{"compound": "otherwise H-covered Si(001)-2×1", "system": "reaction Si3H8(g) → Si3H7* + H* (dissociative adsorption) at neighbouring atoms of two dimers in one row (bare Si and bare Si), 2.36 nm² cell", "method": "r2SCAN+rVV10", "d(Si-Si) of the new bond, product [angstrom]": 2.35, "d(H-Si) of the new bond, product [angstrom]": 1.49}
{"compound": "amorphous Ni₅₅W₄₅ with one Ni atom replaced by Be", "system": "averaged over the different sites", "method": "r2SCAN meta-GGA", "remark": "not checked against measurements; a learned potential made the glass", "substitution energy with bulk Be and bulk Ni as reference states [eV]": -0.31}
{"compound": "clean (101̄0) surface of wurtzite ZnO", "system": "C atom (in C4H10N; bonded to 2 H, N and C; one of 2 alike) of the adsorbed product of the step SiH2(NEt2)2 → SiH2(NEt2)* + NEt2*, 0.75 nm⁻² coverage", "method": "r2SCAN+rVV10", "remark": "the product may have lower forms", "shortest C-H bond distance [angstrom]": 1.08, "distance from C to its farthest bonded H neighbor [angstrom]": 1.10, "C-N bond distance [angstrom]": 1.48, "bond distance R(C–C) [angstrom]": 1.52, "vertical offset Δz from the highest non-H atom of the pre-adsorption surface [angstrom]": 2.2}
{"compound": "chlorine-passivated germanium (001) surface with 2×1 periodicity", "system": "neutral Se atom on Ge's site, 1.28 nm² simulation cell", "method": "r2SCAN+rVV10", "remark": "includes a rearrangement of the surface", "average length of the bonds to the host lattice formed by selenium in the topmost atomic plane [angstrom]": 2.51, "average Se bond length to host neighbours, layer 3 (under a dimer row) [angstrom]": 2.51}
{"compound": "amorphous In-Ga-Zn oxide (In:Ga:Zn = 2:1:3)", "system": "O atom (bonded to 2 In, 1 Ga and 1 Zn; 2.75 Å from the defect) at interstitial H (charge -1; as H on metal; nearest metals In at 1.9 Å, In at 2.5 Å, In at 2.5 Å, Zn at 2.5 Å and Ga at 2.7 Å)", "method": "r2SCAN meta-GGA", "remark": "such values missed their lab check; a learned potential made the glass; usually not the lowest form at this charge", "nuclear quadrupole coupling constant C_Q of ¹⁷O [MHz]": 2.26, "EFG asymmetry parameter η": 0.80}
{"compound": "TiB₂ (titanium diboride)", "space_group": "P6/mmm", "system": "Y incorporated on the Ti sublattice (Y_Ti)", "method": "r2SCAN meta-GGA", "Bader charge on Y [e]": 1.50, "Y magnetic moment [Bohr magnetons]": 0, "trace of the relaxation volume tensor [Å^3]": 10.0, "closest Y-B contact [angstrom]": 2.45, "closest Y-Ti contact [angstrom]": 3.04}
{"compound": "(110) facet of ZnF₂", "system": "reaction Zn(NMe3)2* + 2 F* → Zn vacancy + ZnF2(NMe3)2(g) at a top Zn atom (originally bonded to 5 F), in-plane supercell area: 1.65 nm2", "method": "HSE06-D3(BJ)//r2SCAN+rVV10", "remark": "not checked against measurements; a state may be metastable", "energy change on desorption of the etch product [eV]": 2.84}
{"compound": "alpha-Al2O3", "space_group": "R-3c", "system": "C on Al's site next to La on Al's site, in its lowest form at each charge", "method": "HSE06 hybrid DFT", "remark": "its two charges lie on unlike sites or axes; not checked against measurements", "transition level ε(+1/0) measured from the VBM [eV]": 4.52, "pressure derivative of the (+1/0) level position above the valence-band maximum [meV/GPa]": -1, "rate of change with pressure of E_C − E_T for the (+1/0) level [meV/GPa]": 52}
{"compound": "a free-standing (010) film of 6 cation layers cut from antipolar orthorhombic (Pbca) HfO2", "system": "indexed on a 10.0 × 5.2 × 5.0 Å cell, with 2 × (O replaced by 2 F) on each face per 50 Å² cell", "method": "r2SCAN+rVV10", "remark": "not checked against measurements; the bare film is only metastable", "formation energy of the F-substituted slab from the clean slab and HF with loss of H₂O, per O replaced by 2 F (negative if favourable) [eV]": -3.243, "ionization energy shift with respect to the bare film (referenced to the bulk band edge, average of both faces) [eV]": -0.92}
{"compound": "one Co atom adsorbed on two Ta monolayers grown pseudomorphically on Mo(110)", "method": "transition-state theory on RPBE with r2SCAN+rVV10's prefactor", "remark": "not checked against measurements; functionals disagree on its spin; the added element's arrangement is assumed", "hopping rate per path in the easiest direction at 25 °C [s⁻¹]": 17000, "hopping rate per path in the easiest direction at 100 °C [s⁻¹]": 730000, "hopping rate per path in the easiest direction at 250 °C [s⁻¹]": 5.2e+07, "hopping rate per path in the easiest direction at 400 °C [s⁻¹]": 5.6e+08}
{"compound": "GaN(0001) with 3 F per 4 outermost Ga atoms", "system": "ligand transfer F* + Hacac → acac* + HF, which hands acac to a top Ga atom (originally bonded to 3 N and 3 F), in-plane supercell area: 1.40 nm2", "method": "RPBE//r2SCAN+rVV10", "remark": "not checked against measurements; other bonds change too; the polar slab has an unscreened field", "reaction energy from the separated reactants to the separated products [eV]": -0.52, "ΔE from separated reactants to adsorbed products, prior to desorption [eV]": -1.15, "desorption energy (E_des) of the gas-phase product [eV]": 0.63}
{"compound": "CHCHCHCCH(ads) → CHCCH(ads) + C₂H₂(ads) on mixed-terminated (Co/Si) CoSi₂(110)", "method": "rev-vdW-DF2", "remark": "not checked against measurements", "reaction energy E_rxn, non-interacting separate adsorbates [eV]": 0.77}
{"compound": "aqueous conversion of [TiCl4(OH)(H2O)]²⁻ (octahedral, doublet) to [TiCl4(OH)]²⁻ (trigonal bipyramidal, doublet)", "system": "any H2O consumed or released counted as liquid water", "method": "LC-ωPBE-D3(BJ)/SMD//B3LYP-D4 with no outer waters", "remark": "not checked against measurements", "ΔG° at 25 °C [kJ mol⁻¹]": 2.7}
{"compound": "isolated O adatom on W(211)", "method": "DFT (PBEsol)", "remark": "not checked against measurements", "adatom adsorption energy, E_ads = E(slab+atom) − E(slab) − E(atom) [eV]": -8.018}
{"compound": "non-crystalline In-Ga oxide of metal composition In:Ga = 2:1", "system": "In atom (with a share of the trapped electrons; neighbours O at 2.16, 2.17, 2.20 and 2.64 Å; nearest metal In at 2.83 Å; 4.54 Å from the defect) at interstitial H (charge -1; as a hydroxyl; nearest metals Ga at 2.5 Å, In at 2.6 Å, In at 2.7 Å, Ga at 2.8 Å and In at 3.5 Å)", "method": "HSE06 ΔSCF on r2SCAN geometries", "remark": "not checked against measurements; a learned potential made the glass; it may ionize in a larger cell; metals trap two of the electrons, and in HSE06 such forms are almost never as stable as charge +1; without the cell's charged background, about 0.2 eV higher per unit of positive charge", "In 3d XPS binding energy shift vs. the mean over In atoms in the defect-free film [eV]": -0.62}
{"compound": "non-crystalline In-Ga oxide of metal composition In:Ga = 1:5", "system": "metal atom (of those within 4 Å) whose 1s level changes most at an O vacancy (charge +2)", "method": "LAK ΔSCF on r2SCAN geometries", "remark": "not checked against measurements; a learned potential made the glass; some sites aren't minima in HSE06; most sites include a lasting rearrangement of the glass", "In 3d XPS BE shift variability between sites where the probed atom is In (1 SD, n = 6) [eV]": 0.19}